Computed values

1. hydrogen-covered 2×1 silicon (001) surface, gain peak (mostly the antisymmetric B-H stretch of BH2 bonded to Ge and Si) in the infrared difference spectrum (after less before, reacting groups only, field normal to the surface, 20 cm-1 line width) of the step BH3(g) + H* → BH2* + H2(g) (at a surface Ge atom next to Si), 2.4 nm² surface cell: r2SCAN+rVV10 (remark: not checked against measurements; the product may have lower forms) IR band strength gained per cell, quoted for a single line with the same peak height 6.4 km/mol
2. clean Mo(110), gain peak (mostly the rock of CH3 bonded to C; the lower in wavenumber of 2 such) in the infrared difference spectrum (after less before, reacting groups only, field normal to the surface, 20 cm-1 line width) of the step AlMe2(OiPr) → AlMe(OiPr)* + Me*, 1.1 nm² surface cell: r2SCAN+rVV10 (remark: not checked against measurements; the product may have lower forms) IR band strength gained per cell, quoted for a single line with the same peak height 1.6 km/mol
3. hydroxylated α-cristobalite SiO$_{2}$(101) (single silanols, 4.9 OH/nm²), gain peak (mostly the O-H stretch of hydrogen-bonded OH bonded to Si; the higher in wavenumber of 2 such) in the infrared difference spectrum (after less before, reacting groups only, field normal to the surface, 20 cm-1 line width) of the step Hf-O-H* + ZnEt2 → Hf-O-ZnEt* + C2H6 (earlier: HfCl4 binds at O-H and loses Cl as HCl, then H2O replaces the grafted group's Cl with OH, releasing HCl (three times)), 1.6 nm² surface cell: r2SCAN+rVV10 (remark: not checked against measurements; the product may have lower forms) IR band strength gained per cell, quoted for a single line with the same peak height 140 km/mol
4. Ru(0001), with a quarter layer of O in hcp hollows (2×2), gain peak (mostly the symmetric C-H stretch of CH3 bonded to Pt) in the infrared difference spectrum (after less before, reacting groups only, field normal to the surface, 20 cm-1 line width) of the step Pt(MeCp)Me3 → C9H15Pt* + H* (Pt(MeCp)Me3 dissociates at a C-H bond of the ring's methyl), 1.0 nm² surface cell: r2SCAN+rVV10 (remark: not checked against measurements; the product may have lower forms) IR band strength gained per cell, quoted for a single line with the same peak height 27 km/mol
5. amorphous InGaZnO$_{4}$ surface with 6.9 OH groups per nm², gain peak (mostly the O-H stretch of weakly hydrogen-bonded OH bonded to Ga and In) in the infrared difference spectrum (after less before, reacting groups only, field normal to the surface, 20 cm-1 line width) of the step O-H* + O-SiMe2(NMe2)* → (O)2SiMe2* + HNMe2 (earlier: SiMe2(NMe2)2 binds at O-H and loses NMe2 as HNMe2), 1.2 nm² surface cell: r2SCAN+rVV10 (remark: not checked against measurements; one small patch, and a learned potential made the glass; the product may have lower forms) IR band strength gained per cell, quoted for a single line with the same peak height 24 km/mol
6. H-passivated Si$_{0.5}$Ge$_{0.5}$(100)-2×1 surface with one H atom per dimer atom, gain peak (mostly the Ge-H stretch of GeH bonded to three Si) in the infrared difference spectrum (after less before, reacting groups only, field normal to the surface, 20 cm-1 line width) of the step Si-H* + Hf(NEtMe)4 → Si-Hf(NEtMe)3* + HNEtMe, 1.2 nm² surface cell: r2SCAN+rVV10 (remark: not checked against measurements; one random arrangement of the alloy; the product may have lower forms) IR band strength gained per cell, quoted for a single line with the same peak height 29 km/mol
7. hydroxylated monoclinic HfO$_{2}$(-111) slab carrying 2.3 bridging and 2.3 terminal OH groups per square nanometer, gain peak (mostly the umbrella of CH3 bonded to S) in the infrared difference spectrum (after less before, reacting groups only, field normal to the surface, 20 cm-1 line width) of the step OH* + MeSO3H → O3SMe* + H2O, 1.3 nm² surface cell: r2SCAN+rVV10 (remark: not checked against measurements; the product may have lower forms) IR band strength gained per cell, quoted for a single line with the same peak height 14 km/mol
8. clean Ag(111), gain peak (mostly the rock of CH3 bonded to N) in the infrared difference spectrum (after less before, reacting groups only, field normal to the surface, 20 cm-1 line width) of the step SiMe3(NMe2) → SiMe3* + NMe2*, 1.2 nm² surface cell: r2SCAN+rVV10 (remark: not checked against measurements; the product may have lower forms) IR band strength gained per cell, quoted for a single line with the same peak height 1.0 km/mol
9. β-Si$_{3}$N$_{4}$(0001) surface terminated with 6.0 NH$_{2}$ and 6.0 NH per nm², gain peak (mostly the symmetric N-H stretch of hydrogen-bonded NH2 bonded to Hf and Si) in the infrared difference spectrum (after less before, reacting groups only, field normal to the surface, 20 cm-1 line width) of the step N-H* + HfCl4 → N-HfCl3* + HCl, 1.5 nm² surface cell: r2SCAN+rVV10 (remark: not checked against measurements; the product may have lower forms) IR band strength gained per cell, quoted for a single line with the same peak height 9.0 km/mol
10. hydroxylated α-Al2O3(1-102), with 4.1 terminal OH and 4.1 bridging OH per nm², gain peak (mostly the bend of OH bonded to three Al) in the infrared difference spectrum (after less before, reacting groups only, field normal to the surface, 20 cm-1 line width) of the step O-H* + SiMe3(NMe2) → O-SiMe3* + HNMe2, 1.2 nm² cell: r2SCAN+rVV10 (remark: not checked against measurements; the product may have lower forms) IR band strength gained per cell, quoted for a single line with the same peak height 54 km/mol
11. clean Al(111), gain peak (mostly the antisymmetric C-H stretch of CH3 bonded to C; the higher in wavenumber of 2 such) in the infrared difference spectrum (after less before, reacting groups only, field normal to the surface, 20 cm-1 line width) of the step Ru(dmbd)(CO)3 → Ru(dmbd)(CO)2* + CO* (dmbd = 2,3-dimethylbutadiene), 1.1 nm² surface cell: r2SCAN+rVV10 (remark: not checked against measurements; the product may have lower forms) IR band strength gained per cell, quoted for a single line with the same peak height 2.0 km/mol